Simulation summary

UON (Pnma, no. 62); r²SCAN; nearest-neighbour U–N distance: 2.23 Å; nearest-neighbour U–O distance: 2.28 Å
YRu2Ge2 (I4/mmm, no. 139); r²SCAN; L* value: 72; CIELAB a*: 1; CIE b*: 4; C* value in CIELAB color space: 4
(Br5)(AsF6) (C2/c, no. 15); r2SCAN+rVV10; EFG Vzz (As): 2.35 ×10²¹ V/m²; ηQ(As): 0.13; abs(CQ) for As: 17.6 MHz; highest-frequency As NQR line: 8.84 MHz
C6H12O12·2H2O (P-1, no. 2); r2SCAN+rVV10; mean atoms-in-molecules (AIM) basin volume for C: 4.1 Å3; mean atoms-in-molecules (AIM) basin volume for H: 1.7 Å3; mean atoms-in-molecules (AIM) basin volume for O: 14.7 Å3
C12H17ClFNO (P21, no. 4); r2SCAN+rVV10; me*: 6.80 m₀
EuPdGe3 (I4mm, no. 107); r²SCAN; nearest-neighbour Pd–Ge distance: 2.46 Å; nearest-neighbour Eu–Ge distance: 3.30 Å
ZnNiSnF6 (P312, no. 149); r2SCAN+U; m* of holes parallel to the (001) plane: 1.7 m₀; hole effective mass along the c axis: 1.5 m₀
Sr2AgBiS4 (P2/m); r2SCAN+rVV10; electron effective mass along [010]: 0.19 m₀; me* at 4° from [101]: 0.56 m₀; me* at 5° from [10−1]: 2.5 m₀
CmSiBO5 (P31, no. 144); r²SCAN; EFG Vzz (Si): 4.09 ×10²¹ V/m²; ηQ(Si): 0.97; EFG Vzz (B): 0.61 ×10²¹ V/m²; ηQ(B): 0.83; abs(CQ) for B: 0.596 MHz; highest-frequency B NQR line: 0.330 MHz
CePt4B (P6/mmm, no. 191); r²SCAN; V/N: 16.5 Å^3/atom
SrLa2Mn3O9 (P-3c1, no. 165); r2SCAN+U; unscreened plasma frequency: 2.60 eV; root mean square (RMS) electron velocity on the Fermi surface: 6.53 ×10⁵ m/s; product of resistivity and mean free path: 50.9 ×10⁻¹⁶ Ω m²; minimum plasma frequency: 2.31 eV; maximum plasma energy ħω_p: 2.73 eV; ρλ along the most favorable axis: 47.2 ×10⁻¹⁶ Ω m²
Nb9Ni4Ge (I4/mcm, no. 140); r²SCAN; G-modulus: 97.5 GPa; Young's modulus of elasticity: 251 GPa; Poisson's ratio σ: 0.29; calculated density: 8.73 g/cm³; bulk modulus: 198 GPa; universal anisotropy factor AU: 0.11